First-principles data

Task: estimate the r²SCAN+rVV10 result for Fe1 Hf4 Si1 in P4/mcc.
Answer: atomic volume 18 Å³/atom

Q: What does HSE06+D3 give for Br6 Cu2 Te1 in R-3?
A: The atomic volume is 30 Å³/atom.

Task: estimate the HSE06 result for TbAu2Si2 in I4/mmm (remark: doubtful: the run may have ended in a false, metastable or unconverged electronic or spin state).
Answer: density of states N(E) averaged over approximately E_F ± 0.4 eV 0.673 states/eV per atom and near-E_F spin polarization -67.11 %

Task: estimate the HSE06 result for a Sn_Li^0 center (site 1 of 2) in wurtz-kesterite Li2CoSnS4 (32-atom simulation cell).
Answer: theoretical largest gap near E_F 1.215 eV, theoretical HOMO-LUMO energy gap ΔE_HL 1.215 eV, net μ_spin per cell 11 μ_B and maximum spin magnetic moment on a single atom 2.581 μ_B
As measured, undoped Li2CoSnS4 (monoclinic, Pc) has a band gap of 2.42 eV.